Calculated properties

When the S 2p3/2 level in CeCsS3Zn (space group Cmcm, No. 63) is calculated with HSE06, the binding energy from the valence band top is 159.84 eV.
When CF2ScY (space group P3m1, No. 156) is calculated with HSE06, the electronic permittivity is 5.82, the refractive index is 2.41, the birefringence is 0.640, the reflectance below the gap is 0.171 and the electronic polarisability is 9.79 Å³ per formula unit.
When Ba2O6PtTi (space group Fm-3m, No. 225) is calculated with r²SCAN, the vibrational free energy (50 K) is 58 meV/atom, the vibrational free energy (100 K) is 56 meV/atom, the vibrational free energy (200 K) is 46 meV/atom, the vibrational free energy (298 K) is 27 meV/atom, the vibrational free energy (600 K) is -68 meV/atom and the vibrational free energy (1000 K) is -251 meV/atom.
We ran r2SCAN+U on Al4O7V (space group Cmcm, No. 63) and found that its theoretical band gap is 1.6 eV.